First-principles data

According to r²SCAN+rVV10, SiH2(NMe2)2 adsorbed on α-cristobalite SiO2(101) with 4.9 single silanols per nm² (coverage 0.61 per nm², intact) has a shortest hydrogen bond (O-H···N, from the surface's H to the acceptor) of 1.85 Å, a largest change in Si-N bond length on adsorption of 0.026 Å, a largest change in Si-H bond length on adsorption of -0.018 Å and a largest change in C-N bond length on adsorption of 0.016 Å.